hydroxylated α-cristobalite SiO2(101) (single silanols, 4.9 OH/nm²), C atom (in C9H27N3Sn; bonded to 3 H and C; one of 2 alike) of reacted Sn(iPr)(NMe2)3 (turned into C9H27N3Sn (with H2 from the slab, on O)), surface coverage 0.61 nm⁻² by HSE06 ΔSCF on r²SCAN+rVV10 geometries (remark: not checked against measurements; other products may be lower) -> core-level C 1s binding-energy shift (relative to C bonded to 3 H and C in gaseous Sn(iPr)(NMe2)3) 0.01 eV